monoclinic Ag3ZnF6 (P2_1/c) was studied in r2SCAN, Reuss's bound at 300 K, where its r2SCAN Reuss-averaged bulk modulus at 300 K equals 66.2 GPa. tetragonal potassium aluminum tetrafluoride (KAlF4) (P4/mbm) was studied in DD-RSH-CAM, where its calculated energy band gap equals 14.35 eV. tetragonal Zn2SnSe4 (I-42m) was studied in DFT (r2SCAN), where its cell volume per atom equals 25.8 Å³/atom. Within DFT (r2SCAN), the rhombohedral MoAl5(11-23) surface (R-3c) is found to have a surface energy per unit area of 1.58 J/m^2. the monoclinic Zr2Ni6Cu(130) surface (C2/m) (NSP calculation) was studied in DFT (r2SCAN), where its surface energy per unit area equals 2.27 J/m^2. hexagonal BaErCd4 (P6/mmm) was studied in DFT (r2SCAN), where its cell volume per atom equals 28.8 Å³/atom. orthorhombic Dy3Co2Ga9 (Immm) was studied in r2SCAN, for the best-conducting or the mean polarisation (remark: above a zero of ε1 at 0.45 eV that is too damped to count), where its lowest plasmon energy (best-conducting or mean polarization) equals 14.84 eV. Within r2SCAN+rVV10, tetragonal Li3Pd4Te (I4/mmm) is found to have a total magnetic moment per atom of 0.00 μB per atom. tetragonal copper aluminum sulfide (CuAlS2) (P-4m2) was studied in DFT (r2SCAN), where its total magnetic moment per atom equals 0.00 μB per atom. cubic ordered Ge0.125Si0.875 (P-43m) (wavelength: 940, thickness: 800, diameter: 10, bias: 2.8, gap: HSE06, bands: hse06, shift: 0.29) was studied in a photodiode's simulation (drift-diffusion from r2SCAN and HSE06, with an input set by hand) (remark: with an input set by hand), where its photodiode 3 dB bandwidth equals 94.23 GHz, its quantum efficiency under 940 nm illumination equals 7 %, its bandwidth-efficiency product equals 6.57 GHz and its J_sat equals 43490.7 A/cm². Within DFT (r2SCAN), the full-Heusler Rh2MnSn(111) surface is found to have a work function of 3.96 eV. monoclinic Th2CI3 (C2/m) was studied in DFT (r2SCAN) (remark: the magnetic order is undecided), where its maximum local moment m_max equals 0.03 μ_B, its saturation magnetisation μ_0M_s equals 0.01 T and its absolute spin polarisation at the Fermi level equals 38 %.